Simulation summary

| compound | symmetry | theory | theoretical E<sub>g</sub> (direct) [eV] |
|---|---|---|---|
| PNSe | I2<sub>1</sub>2<sub>1</sub>2<sub>1</sub>, no. 24 | TASK | 3.013 |